Simulation summary

When a neutral missing Zr atom (VZr) (next to 6 C) in cubic C3NZr4 (No. 221) (32-atom supercell) is calculated with GGA-PBE, the density of states within about 0.4 eV of the Fermi energy is 0.275 states/eV per atom. When Au substituting for Pd (site 2 of 3) in Y3Pd4 (R-3) (1 in 16) is calculated with rev-vdW-DF2, the density of states within about 0.4 eV of the Fermi energy is 0.558 states/eV per atom. We ran GGA-PBEsol on Ta substituting for Nb in C40 NbSi2 (P6222) (11.1% Ta) and found that its density of states within about 0.4 eV of the Fermi energy is 0.323 states/eV per atom. We ran r²SCAN on hexagonal Cu2Th (No. 191) and found that its density of states within about 0.4 eV of the Fermi energy is 0.668 states/eV per atom. When Sn substituting for As in SrPd2As2 (I4/mmm) (1 in 10) is calculated with GGA-PBEsol, the density of states within about 0.4 eV of the Fermi energy is 0.431 states/eV per atom. We ran GGA-PBE on FeB-type titanium monosilicide and found that its density of states within about 0.4 eV of the Fermi energy is 0.384 states/eV per atom. When a neutral missing Rb atom (VRb) (8-fold site) in orthorhombic Bi3Rb2 (No. 69) (30-atom supercell) is calculated with DFT-LDA, the density of states within about 0.4 eV of the Fermi energy is 0.452 states/eV per atom. We ran r²SCAN+rVV10 on a Sb substitutional on Te (SbTe) (site 3 of 4) in monoclinic MoSeTe (No. 6) (12.5% Sb doping) and found that its density of states within about 0.4 eV of the Fermi energy is 0.360 states/eV per atom. We ran LAK on β-AuTi3 (No. 223) and found that its density of states within about 0.4 eV of the Fermi energy is 0.976 states/eV per atom. When trigonal Mo3Se3Te5Ti (No. 156) is calculated with DFT-LDA, the density of states within about 0.4 eV of the Fermi energy is 0.298 states/eV per atom. When a neutral missing W atom (VW) (site 2 of 3) in orthorhombic NbS8W3 (No. 25) (24-atom supercell) is calculated with revPBE, the density of states within about 0.4 eV of the Fermi energy is 0.233 states/eV per atom. When hexagonal N2TaW (No. 174) is calculated with rVV10 (remark: doubtful: the average over energy may be far from the value at the Fermi level itself, and can even change the other way), the density of states within about 0.4 eV of the Fermi energy is 0.449 states/eV per atom. When an Ag substitutional on Ni (AgNi) (next to 4 Ni and 6 Si) in orthorhombic CoNi3Si4 (No. 31) (16.7% Ag doping) is calculated with r²SCAN+rVV10, the density of states within about 0.4 eV of the Fermi energy is 0.259 states/eV per atom. We ran DFT-LDA on trigonal STa2Te3 (No. 156) and found that its density of states within about 0.4 eV of the Fermi energy is 0.583 states/eV per atom. When a Hg substitutional on Al (HgAl) (site 2 of 2) in D022 titanium trialuminide (No. 139) (substitution level 1/27) is calculated with GGA-PBE, the density of states within about 0.4 eV of the Fermi energy is 0.475 states/eV per atom. We ran GGA-PBE on a neutral missing W atom (VW) in trigonal AlCNW (No. 156) (36-atom supercell) and found that its density of states within about 0.4 eV of the Fermi energy is 0.332 states/eV per atom. When cubic CGe3Si4 (No. 215) is calculated with DFT-LDA, the density of states within about 0.4 eV of the Fermi energy is 0.078 states/eV per atom, the maximum phonon frequency at Γ (simulation cell) is 580.6 cm-1 and the energy of mixing ΔE_mix (reference states: SiGe and SiC, both in space group F-43m) is 265.3 meV/atom. We ran GGA-PBE on rhombohedral AsGaInN (No. 160) (remark: doubtful) and found that its density of states within about 0.4 eV of the Fermi energy is 0.090 states/eV per atom. We ran GGA-PBE on a neutral missing Si atom (VSi) (site 3 of 3) in tetragonal Cu2HfSi4Zr (No. 99) (32-atom supercell) and found that its density of states within about 0.4 eV of the Fermi energy is 0.393 states/eV per atom. When AlB2-type yttrium diboride is calculated with r²SCAN, the density of states within about 0.4 eV of the Fermi energy is 0.288 states/eV per atom. When Y2ScSb3 (Immm) is calculated with r²SCAN, the density of states within about 0.4 eV of the Fermi energy is 0.138 states/eV per atom. When trigonal Ge3PbSi2 (No. 156) (+0.75% biaxial strain in the (0001) plane ({111} of the parent cubic lattice)) is calculated with rVV10, the density of states within about 0.4 eV of the Fermi energy is 0.179 states/eV per atom. When a P substitutional on S (PS) (next to 3 Mo) in hexagonal MoS4Ti (No. 187) (substitution level 1/16) is calculated with TPSS, the density of states within about 0.4 eV of the Fermi energy is 0.371 states/eV per atom. When Cu substituting for Ni (next to 8 Co, 2 Mn and 2 Ni) in MnCo4Ni3 (P-4m2) (16.7% Cu) is calculated with GGA-PBEsol, the density of states within about 0.4 eV of the Fermi energy is 1.193 states/eV per atom, the spin polarisation near the Fermi level is -41.50 %, the total spin magnetic moment of the cell is 21.95 μB and the largest on-site spin moment is 2.905 μB.